Simulation summary

Crystal & Space group & Case & Functional & Remark & Result \\
\hline
diamond cubic silicon & Fd$\bar{3}$m & Mg on a lattice site, charge 0, spin 1, about C3v symmetry & r2SCAN on HSE06 geometries & such values missed their lab check; not corrected for spin contamination & zero-field splitting D (spin-spin part only) 426 MHz; size of the zero-field splitting E (spin-spin part only) 0.00 MHz \\
(2×1) phase of H-capped Si(001) & - & reaction GaCH3(g) + H* → GaH(CH3)* (insertion in a surface bond) at a surface Ge atom next to Si, 2.36 nm² cell & r2SCAN+rVV10 & - & change in the cell's outward dipole (at the transition state, from the surface before the step) 0.19 e Å; Hirshfeld charge of the reacting Ge atom (at the transition state) -0.01 e; Hirshfeld charge of the reacting H atom (at the transition state) -0.07 e; Hirshfeld charge of the reacting Ga atom (at the transition state) 0.25 e; change in the cell's outward dipole (with the products adsorbed, from the surface before the step) 0.13 e Å \\
Rh-for-Pd substitution in suspended single-layer penta-PdS$_{2}$ & - & - & HSE06 hybrid DFT & a hybrid suits the metal reservoir poorly; not checked against measurements & formation energy when neutral (from fcc Rh and fcc Pd) 0.35 eV \\
Mg on Ti's site in amorphous TiSi & - & mean over sites & PBEsol on r2SCAN geometries & not checked against measurements; a learned potential made the glass; sites were chosen for an easy hop of the host's atom & barrier to hop into a neighbouring Ti vacancy 0.42 eV \\